Computed values

Calculations on Tl5At2Br3 [C2/m] with r²SCAN+rVV10 yield a 6s orbital population per Tl atom (occupied states) of 1.9, a barycentre of the filled part of the Tl 6s band referenced to the valence band edge Ev of -4.26 eV, a 6p orbital population per Tl atom (occupied states) of 0.9, a 6p orbital population per At atom (occupied states) of 5.1, a barycentre of the filled part of the At 6p band referenced to the valence band edge Ev of -1.48 eV and a 4p orbital population per Br atom (occupied states) of 5.4. With DFT-r2SCAN, we obtain for La2Pd2Pt5Sb [P4/mbm] a 5d orbital population per La atom (occupied states) of 2.1, an occupied La 5d band center relative to the Fermi level of -3.64 eV, a 4f orbital population per La atom (occupied states) of 0.3, an occupied La 4f band center relative to the Fermi level of -2.65 eV, a 4d orbital population per Pd atom (occupied states) of 9.2 and an occupied Pd 4d band center relative to the Fermi level of -3.52 eV. With r²SCAN+rVV10, we obtain for C16H28CoN10O10 [P-1] a 3d orbital population per Co atom (occupied states) of 7.2, a barycentre of the filled part of the Co 3d band referenced to the valence band edge Ev of -1.79 eV, a 2p orbital population per C atom (occupied states) of 2.6, a barycentre of the filled part of the C 2p band referenced to the valence band edge Ev of -6.66 eV, a 2p orbital population per O atom (occupied states) of 4.9 and a barycentre of the filled part of the O 2p band referenced to the valence band edge Ev of -5.26 eV. Calculations on Ni2Rh2AsP [P4mm] with DFT-r2SCAN yield a 4p orbital population per As atom (occupied states) of 3.6, an occupied As 4p band center relative to the Fermi level of -5.64 eV, a 3p orbital population per P atom (occupied states) of 3.5 and an occupied P 3p band center relative to the Fermi level of -5.98 eV. With DFT-r2SCAN, we obtain for Sc3Pd2Al3 [P-62m] a 3d orbital population per Sc atom (occupied states) of 1.8, an occupied Sc 3d band center relative to the Fermi level of -2.17 eV, a 4d orbital population per Pd atom (occupied states) of 9.3, an occupied Pd 4d band center relative to the Fermi level of -3.94 eV, a 3p orbital population per Al atom (occupied states) of 2.4 and an occupied Al 3p band center relative to the Fermi level of -2.54 eV. Calculations on Ca3La2UP6 [C2/m] with r²SCAN+rVV10 yield a 5d orbital population per La atom (occupied states) of 2.0, a 4f orbital population per La atom (occupied states) of 0.2, a barycentre of the filled part of the La 4f band referenced to the valence band edge Ev of -0.95 eV, a 6d orbital population per U atom (occupied states) of 3.0, a 5f orbital population per U atom (occupied states) of 2.7 and a barycentre of the filled part of the U 5f band referenced to the valence band edge Ev of -0.71 eV. Calculations on La2NiBeI [P-6m2] with r²SCAN+rVV10 yield a 5d orbital population per La atom (occupied states) of 2.2, an occupied La 5d band center relative to the Fermi level of -2.09 eV, a 4f orbital population per La atom (occupied states) of 0.2, an occupied La 4f band center relative to the Fermi level of -1.62 eV, a 3d orbital population per Ni atom (occupied states) of 8.8 and an occupied Ni 3d band center relative to the Fermi level of -2.04 eV. With DFT-r2SCAN, we obtain for Y12Ni5Bi [Immm] a 4d orbital population per Y atom (occupied states) of 2.1, an occupied Y 4d band center relative to the Fermi level of -1.54 eV, a 3d orbital population per Ni atom (occupied states) of 8.9, an occupied Ni 3d band center relative to the Fermi level of -2.05 eV, a 6s orbital population per Bi atom (occupied states) of 1.6 and an occupied Bi 6s band center relative to the Fermi level of -11.39 eV.